Calculated properties

Compound  Functional  Remark  Log10 of the forward rate constant in s⁻¹ (200 °C)  Log10 of the forward rate constant in s⁻¹ (300 °C)  Log10 of the forward rate constant in s⁻¹ (400 °C)  Log10 of the backward rate constant in s⁻¹ (300 °C, per site at unit coverages)
the reaction CH3C* → CH2C* + H* on Mo(321)  harmonic transition-state theory on optB88-vdW//rev-vdW-DF2  the same calculation in rev-vdW-DF2 missed its lab check on barriers  10.8  11.2  11.4  5.6